Computed values

We ran optB86b-vdW on an antiparallel bilayer of H-WTe2 on GaS in AbbA AcA stacking (sites lettered from the bottom, anions in capitals, strained to a common lattice) (remark: not checked against measurements; sensitive to the choice of valence shells) and found that its ΔE_stack w.r.t. AbbA BaB is 72.63 meV per unit cell and its interlayer separation measured between the facing planes of atoms is 3.932 Å.